Computed values

PBEsol gives Ag2GaAlO4 (I-4) (remark: doubtful: the gap is so narrow that the bands may be inverted) an electron effective mass of 0.23 m_e. r²SCAN+D3(BJ) gives VNO5 (P4/nmm) a volume of 10.2 Å³/atom. r²SCAN+rVV10 predicts that ZrMoSe2Te2 (P3m1) has a lowest optical phonon at the zone centre (negative if imaginary) of 27.29 cm⁻¹. r²SCAN+D3(BJ) gives AlGa3Se2S2 (Pm) a formation energy of -0.81 eV/atom. LDA gives NbGe2 (I4/mmm) a density of states within about 0.2 eV of the Fermi level of 0.305 states/eV per atom, a mean Fermi velocity of 6.952 10⁵ m/s, a shear modulus (Hill average) of 129.0 GPa, a Young's modulus (Hill average) of 306.7 GPa, an elastic constant C11 of 261.0 GPa and an elastic constant C12 of 131.6 GPa. PET-OMat-S (machine-learned potential) gives CdZn5S4Se2 (P3m1) a shear modulus (Hill average) of 27.53 GPa, a Young's modulus (Hill average) of 71.73 GPa, an elastic constant C11 of 98.49 GPa, an elastic constant C12 of 45.00 GPa, an elastic constant C13 of 35.40 GPa and an elastic constant C33 of 117.2 GPa. r²SCAN predicts that Hf3ZrTi2Au3Cu3 (Cmm2) has a density of states within about 0.4 eV of the Fermi level of 0.518 states/eV per atom, a highest zone-centre vibration of the computed cell of 251.8 cm⁻¹ and an energy of mixing from HfTiAuCu and HfZrAuCu in the P4mm structure of 9.043 meV/atom. PET-MAD-S 1.6 (machine-learned potential) predicts that RbLi2Sb (R-3m) (remark: without LO-TO splitting) has a highest zone-center phonon of 390 cm-1. DD-RSH-CAM+SOC predicts that BaPb3Se4 (Cmmm) (fixed SrPb3Se4 cell) has a computed smallest direct gap of 0.437 eV. HISS gives Sn2GaO (R3m) a density of states within about 0.2 eV of the Fermi level of 0.341 states/eV per atom and a mean Fermi velocity of 9.342 10⁵ m/s. HISS gives Si2STe3 (Cm) a computed band gap of 1.64 eV. r²SCAN predicts that LaAlSeS (Pm) has a formation energy of -1.59 eV/atom.